{"compound": "α-cristobalite SiO2(101) with 4.9 single silanols per nm²", "system": "reaction O-SiH2(NEt2)* + NH2 → O-SiH(NEt2)* + NH3 (hydrogen abstraction by a radical; following O-H* + SiH2(NEt2)2 → O-SiH2(NEt2)* + HNEt2; the grafted Si is bonded to one O of the surface), 1.63 nm² cell", "method": "HSE06-D3(BJ)//r²SCAN+rVV10", "remark": "not checked against measurements; no other adsorption site was searched", "energy change on reactant adsorption (adsorbed minus separated) [eV]": -0.39}
{"compound": "Si(111), with one F on each top Si atom", "system": "etch step ClF3(g) → ClF (near the surface, with no covalent bond to it) + 2 F (together on the site's own Si), with the surface's Si-Si (the named bond) parted (the first reaction of ClF3 near the Si-Si back bond of (*Si)3SiF), 1.15 nm² cell", "method": "rev-vdW-DF2//r²SCAN+rVV10", "remark": "not checked against measurements", "energy of adsorption before the reaction step (negative if bound) [eV]": -0.19, "reaction energy with the separated reactants as the zero of energy [eV]": -3.84}
{"compound": "clean Si0.5Ge0.5(001)-(2×1) strained to Si (−2.0%)", "system": "reaction SiH4(g) → SiH3* + H* (dissociative adsorption; SiH3 goes to the Si atom and H to the Ge atom) at the two atoms of one dimer (bare Si and bare Ge), A = 2.36 nm² per surface cell", "method": "rev-vdW-DF2//r²SCAN+rVV10", "remark": "not checked against measurements; one random arrangement of the alloy", "energy of adsorption before reaction, with negative values for bound states [eV]": -0.28, "reaction energy with the separated reactants as the zero of energy, to the product [eV]": -1.58}